{"compound": "copper bismuth oxide", "space_group": "P4/ncc", "method": "DFT-r2SCAN", "mean Bader charge on bismuth atoms [e]": 1.87, "mean Bader charge on copper atoms [e]": 1.10, "mean Bader charge on oxygen atoms [e]": -1.21}
{"compound": "La6CuGa5", "space_group": "Cmmm", "method": "DFT-r2SCAN", "imaginary part of the interband dielectric function at 0.5 eV": 44, "imaginary part of the interband dielectric function at 0.75 eV": 28, "imaginary part of the interband dielectric function at 1 eV": 40, "imaginary part of the interband dielectric function at 1.25 eV": 43, "imaginary part of the interband dielectric function at 1.5 eV": 34, "imaginary part of the interband dielectric function at 2 eV": 23}
{"compound": "Ca3(SeO3)2I2", "space_group": "C2/c", "method": "DFT-r2SCAN", "calculated smallest direct gap [eV]": 4.10, "calculated SOC-corrected band gap [eV]": 3.87}
{"compound": "Mg3ZnSn3", "space_group": "Cmmm", "method": "DFT-r2SCAN", "calculated energy band gap [eV]": 0.00}
{"compound": "Li3Tl3HgBr8", "space_group": "R-3m", "method": "DFT-HSE06", "calculated smallest direct gap [eV]": 2.72, "calculated SOC-corrected band gap [eV]": 2.45, "calculated direct band gap with SOC [eV]": 2.68}
{"compound": "Cr5P3", "space_group": "P6_3/mcm", "method": "DFT-r2SCAN", "V_zz(P) [×10²¹ V/m²]": 4.78, "(V_xx − V_yy)/V_zz at the P site": 0.07}
{"compound": "NpFeRh2", "space_group": "P4/mmm", "method": "DFT-r2SCAN", "worst-axis resistivity scaling figure of merit ρ_0 × λ [×10⁻¹⁶ Ω m²]": 10.9, "current spin polarization [%]": -3}
{"compound": "BaPb5S6", "space_group": "C2/m", "method": "r2SCAN with spin–orbit coupling", "spin-splitting energy ΔE (VB) [meV]": 0.00, "VB spin-splitting coefficient α [eV Å]": 0.00, "magnitude of the conduction-band spin splitting [meV]": 0.00, "conduction-band spin-splitting coefficient α [eV Å]": 0.00}